First-principles data

Q: What does r2SCAN give for Sr₂Ca(BO₃)₂ (100) in C2/c, monoclinic?
A: The γ_surf is 0.79 J/m².